Simulation summary

Q: What does r²SCAN+rVV10 give for tetragonal VNi3(001) deposited on cubic NaF(100) (remark: this method failed a lab check: work of separation)?
A: The interfacial work of separation is 0.476 J m-2.